r2SCAN+U predicts that K2Zn4Mn2Si4O15 (Imm2) has a B/G ratio of 3.08, a longitudinal sound velocity vL of 6.47 km s⁻¹, a transverse speed of sound of 3.08 km s⁻¹, a mean sound speed of 3.46 km s⁻¹, a TD of 431 K and a κph,min of 1.2 W m-1 K-1.